According to r²SCAN-L, the yttrium gold boride YAu₃B₂ (P6/mmm) has a formation energy from the elements of 0.22 eV/atom.
At the DFT (LDA) level, LaFe₂Ga₂ intermetallic (I4/mmm) (remark: doubtful: it includes the strain energy of another functional's geometry) shows a formation energy from the elements of -0.17 eV/atom.
At the DFT-r2SCAN level, the francium silver gold sulfide Fr₄AgAu₃S₄ (C2/m) shows a formation energy from the elements of -0.86 eV/atom.
At the SCAN level, the magnesium zirconium oxide Mg₂ZrO₄ (C2/m) shows a formation energy from the elements of -3.31 eV/atom.
At the DFT-HSE06 level, Rh4SiP (R-3m) shows a formation energy from the elements of -0.97 eV/atom.
According to DFT-r2SCAN, Cs2RbKClF3 (Pm) has a formation energy from the elements of -2.66 eV/atom.
According to WC, the hafnium tantalum niobium silicide HfTaNbSi₆ (P2) has a formation energy from the elements of -0.59 eV/atom.
At the DFT-HSE06 level, the mercury zinc sulfide HgZnS₂ (P3m1) shows a formation energy from the elements of -0.58 eV/atom.
According to RPA@r²SCAN, MoGe (Pm-3m) has a formation energy from the elements of 0.11 eV/atom.
According to RPA@r²SCAN, CaGeF4 (Amm2) (remark: doubtful: it includes the strain energy of another functional's geometry) has a formation energy from the elements of -3.02 eV/atom.
At the rev-vdW-DF2 level, BaCuInSn intermetallic (R3m) shows a formation energy from the elements of -0.31 eV/atom.
According to DFT-PBEsol, the cobalt nickel magnesium carbide CoNi₅Mg₂C₂ (I4/mmm) has a formation energy from the elements of -0.16 eV/atom.